Computed values

- zinc-blende GaAs, hydrogen–boron complex (H_i–B_Ga), charge 0, spin 1/2, about C3v symmetry, nucleus: Ga with 4 As at 2.45 to 2.46 Å, 10.49 Å from the atom with the most spin, mean of 3 alike: r2SCAN on HSE06 geometries spin density integrated over the atom's Voronoi cell 0.002 electrons
- hydrogen interstitial (H_i) in a-In-Al-Zn-O with In:Al:Zn = 3:1:2, structure 1, 154 atoms per cell, E_F = E_C, μ = ½E(H2): HSE06 (remark: a learned potential made the glass; not checked against measurements; includes a lasting rearrangement of the glass) most-stable-site formation energy (charge -1, OH plus two adjacent trapped electrons) 0.00 eV
- HfS2 in space group P-3m1 doped to 6.2×10²⁰ cm⁻³ with V on the Hf sublattice (4.17% of sites), layered crystal in bulk form, neutral dopant superlattice, r2SCAN+rVV10 cell parameters of the undoped host, SOC excluded: r2SCAN on r2SCAN+rVV10 geometries (remark: not checked against measurements) ΔE on doping (lowest sublevel of the split CB edge, majority spin) 0.054 eV, spectral weight of the lowest level arising from conduction-band-edge splitting in the majority-spin channel 72 %, ΔE on doping (2nd-lowest sublevel of the split CB edge, majority spin) 0.230 eV, majority-spin weight of the second-lowest level split from the CBM 9 %
- Hf0.5Zr0.5O2, polar orthorhombic phase (Pca21), epitaxially strained to the (011) plane of the polar phase at -1% biaxial strain, in its own lowest-energy orientation, single Hf16Zr16O64 SQS: r2SCAN+rVV10 (remark: not checked against measurements) min(a_pc, b_pc, c_pc) 5.042 Å, length of the middle pseudocubic axis 5.058 Å, longest pseudocubic lattice constant 5.198 Å
- initially bare Mo(110), then modified (added F: 4.8 per nm²), recoil ejection of MoF from the surface, kick along the outward normal to the group MoF as a whole with ligands that it shared with its neighbours, which has 10 Mo-Mo, 1 Mo-F and 2 F-Mo bonds to the surface and whose Mo lies 1.37 Å below the highest atom, 0.84 nm² cell at 0 K, one trajectory after a recoil of 9.81 eV: r2SCAN molecular dynamics increase in potential energy at t = 14.33 fs 1.60 eV, increase in potential energy at t = 29.41 fs 3.24 eV, increase in potential energy at t = 46.13 fs 4.30 eV, increase in potential energy at t = 63.99 fs 5.13 eV, increase in potential energy at t = 86.7 fs 6.27 eV, increase in potential energy at t = 112.85 fs 6.97 eV
- alpha-Al2O3, technetium-for-aluminum substitution (TcAl), charge 0, spin 1, about C1 symmetry, nucleus: Tc with 6 O at 2.00 to 2.06 Å, part of the defect and with the most spin: r2SCAN on HSE06 geometries spin density integrated over the atom's Voronoi cell 1.612 electrons
- cubic In2O3, osmium-for-indium substitution (OsIn), charge +3, spin 1, on the In site with 6 O at a mean 2.19 Å, about C2 symmetry, nucleus: Os with 6 O at 1.85 to 2.08 Å, part of the defect and with the most spin: PBEsol on HSE06 geometries spin density integrated over the atom's Voronoi cell 1.128 electrons
- wurtzite BeO, fluorine–boron complex (FO–BBe), charge-state-specific ground-state geometry: r²SCAN (remark: not checked against measurements) min eig(P_ij), elastic dipole tensor, q = -1, E_F − E_VBM = 0 (positive for expansion) 3.7 eV, intermediate principal component of the defect elastic dipole in charge state -1, Fermi energy at the valence-band maximum, positive for a defect that expands the host 17.8 eV, elastic dipole tensor, max. principal value (q = -1, E_F at VBM, > 0 for expansion) 23.3 eV
- an adatom of Ti on free-standing monolayer MoS2 (2H) under 2% biaxial tension: HSE06 (remark: such values missed their lab check) transition level ε(1+/2+) measured from the VBM 0.38 eV, transition level ε(1+/2+) measured down from the CBM 1.37 eV, vacuum-referenced (+2/+1) charge transition level -5.90 eV, transition level ε(0/1+) measured from the VBM 0.85 eV, transition level ε(0/1+) measured down from the CBM 0.90 eV, vacuum-referenced (+1/0) charge transition level -5.42 eV
- rhombohedral ZnInGaO4 [R3m, no. 160], silver-for-gallium substitution (AgGa), ordered approximant, 1×10²⁶ neutral defects/m³: PBEsol (partly with r2SCAN force constants) + T-matrix and Boltzmann transport (remark: the same calculation in r2SCAN missed its lab check; the real, disordered material conducts heat much less well) mean phonon-defect scattering rate at 0.5 THz (force-constant perturbation only) 0.022 ns⁻¹, mean phonon-defect scattering rate at 1 THz (force-constant perturbation only) 0.33 ns⁻¹, mean phonon-defect scattering rate at 1.5 THz (force-constant perturbation only) 1.9 ns⁻¹, mean phonon-defect scattering rate at 2 THz (force-constant perturbation only) 14 ns⁻¹, mean phonon-defect scattering rate at 3 THz (force-constant perturbation only) 62 ns⁻¹, mean phonon-defect scattering rate at 4 THz (force-constant perturbation only) 45 ns⁻¹
- the reaction HCl* → Cl* + H* on Rh(100): optB88-vdW//rev-vdW-DF2 (remark: the same calculation in rev-vdW-DF2 missed its lab check; no saddle, as the path falls straight to the products; a reactant or product has no intact minimum) barrier along the proposed path, relative to the gas-phase reactant -0.31 eV
- organosilicate glass (SiCOH) with CH3/Si = 1 (Si22C22O33H66 model), reaction Si-CH3 + H2S → Si-SH + CH4 of one molecule with one Si-CH3 bond, for one representative 1.85 Å Si–C bond, attacked Si coordinated by 3 O and 1 C, leaving C by 3 H and 1 Si, at 110°, 111° and 112° to the breaking bond: rev-vdW-DF2 on r2SCAN+rVV10 geometries (remark: not checked against measurements; the glass is a bond-switching model) initial-state energy (molecule next to the bond) referenced to the free gas and the bare glass -0.39 eV
- amorphous mixed oxide of indium, gallium and zinc in the atomic proportions 2:1:1, Ga atom (neighbours O at 1.79, 1.82 and 1.84 Å; H at 1.73 Å; nearest metal Zn at 3.15 Å; 1.73 Å from the defect) at an O vacancy holding one H (charge 0; as H on metal; the missing O was bonded to 2 In and 1 Ga; nearest metals In at 1.7 Å, Ga at 2.0 Å, In at 2.2 Å, Zn at 3.8 Å and In at 3.9 Å): r²SCAN (remark: not checked against measurements; a learned potential made the glass; it may ionize in a larger cell; this method's Ga and In couplings were 30 to 70% too small in two measured radicals; the isotropic part lacks core polarization; this form is never the stable one in HSE06) a_iso for ⁶⁹Ga 164 MHz, smallest-magnitude ⁶⁹Ga A-tensor principal value 144 MHz, principal ⁶⁹Ga HFCC (middle in magnitude) 145 MHz, ⁶⁹Ga HFC tensor principal value of greatest magnitude 202 MHz
- TiN/o-HfO2/TiN stack in short circuit ((001)-oriented Pca2_1 film, Ti-terminated (111) electrodes), 8 cation planes thick, rock-salt TiN strained to fit the film, abrupt single-domain model, polarization counted from cubic fluorite, with 1/2 O removed and 1/2 N added for each outermost cation at its top interface: PBEsol on r2SCAN+rVV10 geometries (remark: not checked against measurements; a band edge is near the Fermi level in r2SCAN+rVV10, so carriers may spill into the film; electrons in the film probably pin an interface's barrier; such voltages were far off in lab checks, mostly with the wrong sign) built-in voltage (Φ_Bn,top − Φ_Bn,bottom)/q at D = 0 -0.19 V
- o-HfO2 [Pca21, no. 29], oxygen–oxygen complex (O_i–O_i), defect charge +1, electron spin 1/2, point symmetry ~C1: r2SCAN on HSE06 geometries (remark: this charge is never the stable one; the electron may be partly the host's own) net spin magnetization summed over all Hf sites -0.01 electrons, net spin magnetization summed over all O sites 1.01 electrons
- SiO2/4H-SiC(1-100), C atom (bonded to 1 C at 1.49 Å and 3 Si at 1.95 to 2.00 Å; bonded to the added C; 1.1 Å into the 4H-SiC from the interface) at interstitial C (charge +2; 0.9 Å into the 4H-SiC from the interface) in a stack: HSE06 ΔSCF (remark: atoms' shifts narrowly missed their lab check; one small model of the interface; includes a wider rearrangement of the stack; atoms move off their sites) C 1s BE shift vs. the same atom without the defect 2.27 eV
- monoclinic (P21/c) ZrO2 with Y on 12.5% of the cation sites and compensating vacancies on 3.12% of the O sites, clamped to the polar phase's (001) plane at +2% biaxial strain, in its own lowest orientation, one quasi-random Zr28Y4O62 cell: HSE06 on r2SCAN+rVV10 geometries (remark: not checked against measurements; a more distorted form of the stress-free polar phase is lower) energy relative to the polar o-phase (Pca2_1) film -87.5 meV per formula unit
- α-quartz SiO2 [P3221], Mg on Si's site next to a vacancy of O, net spin 1 μB at charge -1 and 0 μB at charge -2, in a metastable form at charge -2: r²SCAN (remark: such values missed their lab check) reorganisation energy λ for q = -1, starting at the q = -2 equilibrium geometry 1.57 eV, mean number of phonons emitted (Huang–Rhys factor) on relaxing in charge state -1 from the charge -2 geometry 40, effective mode energy in charge state -1, one-dimensional -1/-2 configuration coordinate 33 meV, reorganisation energy λ for q = -2, starting at the q = -1 equilibrium geometry 1.82 eV, mean number of phonons emitted (Huang–Rhys factor) on relaxing in charge state -2 from the charge -1 geometry 36, effective mode energy in charge state -2, one-dimensional -1/-2 configuration coordinate 44 meV
- Si-I, chromium–gold complex (Cr_i–Au_Si), charge +1, spin 1, about C3v symmetry, nucleus: Si with 4 Si at 2.36 Å, 6.1 Å from the atom with the most spin, mean of 6 alike: DD-PBE0 on HSE06 geometries (remark: may be spin-contaminated) spin density integrated over the atom's Voronoi cell -0.022 electrons
- Si(CH3)2(ads) → SiCH3(ads) + CH3(ads) on η2-phase CuAl(001), Al/Cu-terminated, Miller indices referred to axes b < c < a: rev-vdW-DF2 (remark: not checked against measurements) reaction energy with each species adsorbed separately -0.33 eV
- In-Ga-O in the amorphous phase (In:Ga at. ratio 2:1), O atom (bonded to 3 In and 1 Ga; 3.99 Å from the defect) at interstitial H (charge -1; as a hydroxyl; nearest metals In at 2.6 Å, In at 2.8 Å, In at 2.8 Å, In at 2.8 Å and Ga at 2.8 Å): LAK on r2SCAN geometries (remark: such values missed their lab check; a learned potential made the glass; metals trap two of the electrons, and in HSE06 such forms are almost never as stable as charge +1; includes a lasting rearrangement of the glass) C_Q(¹⁷O) 3.40 MHz
- bare RuO2(110), etch step SF6(g) → 2 F (each on 1 Ru) + SF4 (near the surface, with no covalent bond to it) (SF6 breaking its S-F bond), 1.18 nm² cell: r2SCAN+rVV10 (remark: r2SCAN+rVV10's magnetism here may be an artefact) r(F-S) at the TS, bond broken 1.77 Å, lower limit of the imaginary vibrational frequency at the transition state 492 cm^-1
- gas-phase ligand exchange between ScH2Cl and SiH4 to form ScH3 and SiH3Cl: ωB97X-D3(BJ) reacting Sc-Cl bond length in reactant 1 2.29 Å, Mayer bond order of the reacting Sc-Cl bond in the first reactant 1.01, Hirshfeld atomic charge on scandium in reactant 1 0.72 e, length of the reacting Si–H bond in the second reactant 1.48 Å, Mayer bond order of the second reactant's reacting silicon–hydrogen bond 0.96, Hirshfeld atomic charge q(Si) in the second reactant 0.29 e
- anatase TiO2 with 1 In for Ti and 1 V for Ti in 16 formula units, lowest arrangement found, stress-free, space group P1, the ideal anatase cell's axes a ≤ b, single domain at 0 K and fixed strain: r2SCAN+rVV10 with PBEsol's Born charges and ε∞ (remark: this method missed its lab check; the cell is polar, so this may be a frozen ferroelectric's response) dielectric constant along a between fields of ±1 MV/cm 67.5, change in a-axis polarization from 0 to 1 MV/cm for the field polarity with the smaller response 5.83 μC/cm2, energy storage density (ESD) at 1 MV/cm in the stiffer of the ±a directions 2.58 J/cm³, induced dipole moment per unit volume along a at 1 MV/cm (softer bias polarity) 5.95 μC/cm2, stored energy density at 1 MV/cm along a (softer field polarity) 2.67 J/cm³
- an O vacancy with added 2 H near the interface of amorphous HfO2 on amorphous Al2O3, 0.1 Å into the amorphous Al2O3 from interface 1: HISS (remark: one site in one model; a lower structure may be missing; includes a wider rearrangement of the stack; not checked against measurements) E_bind(2 H) referenced to free atoms, positive for binding, q = +2 for both initial and final states 4.29 eV
- Al vacancy near the interface of a SiO2 layer on the polar faces of Al0.25Ga0.75N, 0.6 Å into the Al0.25Ga0.75N from interface 1, the metal face, (0001), of Al0.25Ga0.75N against SiO2, at a site bonded to 3 N + 1 O: r²SCAN (remark: one site in one model; a metastable level in HSE06; a broken-symmetry spin state; the same calculation in HSE06 missed its lab check) energy of the 0/-1 transition level relative to the valence-band edge of Al0.25Ga0.75N 0.70 eV
- 4H-SiC [P63mc, no. 186], vacancy–titanium complex (VSi–TiSi), h and k Si sites, moment 2 μB for q = 0 and 3 μB for q = -1, metastable structure for q = 0: DD-r2SCAN (remark: the same atoms are lower as another defect; may be a broken-symmetry spin state; the spin is unsure; the pair isn't bound at some charges) transition level ε(1-/0) measured from the VBM 1.20 eV, transition level ε(1-/0) measured down from the CBM 2.30 eV
- bare, unpassivated (001) surface of the C54 polymorph of TiSi2, surface Ti atom (bonded to H and 7 Si, and to Si of the adsorbate; 0.1 Å above the adsorbate-free surface's top heavy atom) beside intact adsorbed SiH3Cl, at a coverage of 0.64/nm²: RPBE ΔSCF on r2SCAN+rVV10 geometries (remark: its lab check passed, but had no case like this; the thin slab distorts; the surface is metastable, as it has a lower form; its calibration, in a metal, may not carry over; at best metastable, as a reacted form is lower) Ti 2p3/2 BE (vs. E_F, one-point calibration to experiment) 453.88 eV
- the reaction Co(CO)3(NO)* → Co(CO)3* + NO* on Co/Si-terminated CoSi2(110): rev-vdW-DF2 (remark: the saddle has no imaginary mode on a rigid slab; it probably has a faster way to split) r(Co···O) of the scissile bond in the transition structure 2.60 Å, Bader charge on the adsorbate in the transition state (net) -1.83 e, ZPE(TS) − ZPE(reactant state) -0.01 eV
- amorphous mixed oxide of indium, gallium and zinc in the atomic proportions 1:4:1, O atom (bonded to 2 Ga and 1 Zn; 3.31 Å from the defect) at interstitial H (charge -1; as a hydroxyl; nearest metals Ga at 2.5 Å, Zn at 2.7 Å, In at 2.7 Å, Ga at 3.0 Å and In at 3.0 Å): r²SCAN (remark: not checked against measurements; a learned potential made the glass; it may ionize in a larger cell; metals trap two of the electrons, and in HSE06 such forms are almost never as stable as charge +1; includes a lasting rearrangement of the glass; without the cell's charged background, about 0.2 eV higher per unit of positive charge; with the core hole its sign may differ) initial-state ΔBE(O 1s) vs. the O mean in the defect-free film 0.52 eV, initial-state chemical shift of the O 1s XPS binding energy from the same atom's defect-free value -0.07 eV
- orthorhombic NiSi [Pnma, no. 62], carbon trapped by the nickel vacancy, C neighbors: 4 Si + 1 Ni, incl. vacancy formation energy, μ(C) = μ(diamond), μ(Ni) = μ(elemental Ni): r²SCAN (remark: not checked against measurements) dissolution energy neglecting zero-point vibrations 3.35 eV
- TiN/o-Hf0.5Zr0.5O2/TiN stack in short circuit ((001)-oriented Pca2_1 film, Ti-terminated (111) electrodes), 8 cation planes thick, ordered alloy, rock-salt TiN strained to the film, abrupt single-domain model, polarization relative to cubic fluorite, 1/6 O removed per outermost cation at the top interface, polarized away from the top interface: TASK on r2SCAN+rVV10 geometries (remark: the same calculation in HSE06 missed its lab check; the film became distorted at an interface) Φ_n (P pointing toward the interface) 0.49 eV